{"compound": "tetragonal MoRu₂Ni₂", "space_group": "I4mm, No. 107", "system": "strained +3% in shear between [001] and [110]", "method": "r2SCAN meta-GGA", "density of states within about 0.2 eV of the Fermi level [states/eV per atom]": 1.146, "energy relative to the unstrained cell [meV/atom]": 6.222, "shear stress [GPa]": 5.205}
{"compound": "tetragonal MgLaMn₂Al", "space_group": "I4̄m2, No. 119", "method": "HSEsol", "remark": "doubtful: it relaxed to a cell whose proportions differ from the given one's by over 8%", "density of states within about 0.2 eV of the Fermi level [states/eV per atom]": 0.501, "spin polarisation near the Fermi level [%]": 19.88, "largest spin moment on one atom [μB]": 4.509}